Formula	Space group	System	Functional	Remark	Result	observed
Cr3Ru3P2	Pm	on the lattice of Mo3Ru3P2	GGA-PBEsol	doubtful	average nearest-neighbor distance 2.402 Å; average distance from the Cr site to the atoms in its nearest-neighbour shell 2.731 Å	-
Cu2ZnO3	Immm	-	GGA-PBE	-	crystallographic density Dx 6.786 g/cc; average nearest-neighbor distance 2.134 Å; cell length a 3.025 Å; b-axis length 4.291 Å; cell length c 9.067 Å; ⟨dNN⟩ (Cu site, 6-fold coordination) 2.141 Å	-
YInTe2Cl2	-	free-standing 2D crystal, under an in-plane biaxial strain of +2.4%	HSE06	doubtful	E_vac − E_VBM 6.39 eV	-
ZnBi2TiO6	No. 146	-	HSEsol	-	calculated band gap Eg 3.94 eV	-
Co3Ni	No. 10	under uniaxial strain of +1.5% in the [001] direction, other dimensions fixed	GGA-PBEsol	-	near-Fermi-level density of states (DOS, window half-width ≈ 0.2 eV) 0.872 states/eV per atom; degree of spin polarisation around EF -65.23 %; maximum local spin moment 1.661 μB; strain energy 3.153 meV atom⁻¹; uniaxial stress σ (positive in tension) 6.500 GPa	-
Mg5Zn2O7	No. 12	+3% axial strain in the [010] direction	r2SCAN+D4	-	effective mass of electrons 0.33 m_0	-
NaCrSe2	No. 166	+3% (0001) biaxial strain, out-of-plane dimension fixed	PW91	-	maximum local spin moment 3.361 μB; strain energy 14.62 meV atom⁻¹; mean in-plane stress (negative in compression) 3.425 GPa	unstrained NaCrSe2 (R-3m): ordered moment 2.36 μB (for Cr, powder neutron diffraction)
GeSi2N4	No. 6	+1.5% axial strain in the [100] direction	GFN1-xTB (tight binding)	-	hole effective mass mh* harmonically averaged over directions 2.049 m_0; strain energy 1.577 meV atom⁻¹; uniaxial stress σ (positive in tension) 2.894 GPa	-
Cs2PbBrI5	I4mm	-	GGA-PBEsol	-	average volume per atom 42.4 Å3/atom	-
TiNbSiGe	No. 25	-	GGA-PBEsol	-	average volume per atom 15.5 Å3/atom	-
GeSi2O6	No. 5	-1.2% axial strain in the [100] direction	rigid-ion Morse (force field)	-	strain energy 0.350 meV atom⁻¹; uniaxial stress σ (positive in tension) -0.667 GPa	-
Fe2Te3	P-31c	-	GGA-PBEsol	-	crystallographic density Dx 8.256 g/cc; average nearest-neighbor distance 2.523 Å; cell length a 6.607 Å; cell length c 10.53 Å; average distance from the Fe site to the atoms in its nearest-neighbour shell 2.572 Å	-
Sr2PbTiO6	I4/m	-	HSEsol	-	calculated band gap Eg 3.14 eV	-
LiInO2	I41/amd	+1.2% biaxial strain in the (001) plane	PET-MAD-S 1.6 (machine-learned potential)	-	average volume per atom 11.0 Å3/atom	-
Pb3Si	No. 115	-	GGA-PBEsol	-	ΔEf 0.42 eV per atom	-
CuAgTa2O6	No. 155	-	MS2	-	calculated minimum vertical band gap 0.801 eV	-
ScBi2FeO6	No. 146	-0.75% axial strain in the [0001] direction	GGA-PBEsol	not the ground state; without LO-TO splitting	top zone-centre optical mode 635 1/cm	-
Li3BiNi2O6	C2/m	-	PBE+U	-	net magnetization 0.33 Bohr magnetons per atom	-
C15 ZrCr2	Fd-3m	-	LDA	-	calculated band gap Eg 0.00 eV	-
GaVCGe	No. 160	-	revPBE	-	near-Fermi-level density of states (DOS, window half-width ≈ 0.2 eV) 0.676 states/eV per atom; avg. Fermi velocity vF 2.852 10⁵ m/s; degree of spin polarisation around EF 30.79 %; maximum local spin moment 0.406 μB	-
Hg2AsCl	No. 156	-	GGA-PBE	-	ΔEf -0.21 eV per atom	-
La2Ru3Pt3B4	No. 191	biaxial ε∥ = -2%, (10-10) plane	GGA-PBEsol	-	average volume per atom 13.5 Å3/atom	-
ordered InP0.375As0.625	No. 6	Pm site ordering, fraction of unlike pairs = 33%	GFN1-xTB (tight binding)	-	relative energy vs. the Pm ordering with 46% heteroatomic pairs 2.612 meV atom⁻¹	-
MoSe2	-	free-standing 2D crystal, uniaxial Δa/a0 = +1% at fixed transverse dimensions, with a the shortest lattice vector	HSE03	-	calculated minimum vertical band gap 1.685 eV	-